compound & method & remark & log10 per-collision reaction probability (upper bound, 100 °C, high-pressure limit) & log10 per-collision reaction probability (upper bound, 200 °C, high-pressure limit) & log10 per-collision reaction probability (upper bound, 300 °C, high-pressure limit) & log10 per-collision reaction probability (upper bound, 400 °C, high-pressure limit) \\
\hline
the gas-phase ligand exchange MoH3Cl2 + BH3 → MoH4Cl + BH2Cl & collision-limit rate theory on ωB97M-V//ωB97X-D3(BJ) & not checked against measurements; no saddle was found, and the real rate may be far lower; the pair may lose H2 instead & -6.8 & -5.2 & -4.2 & -3.5 \\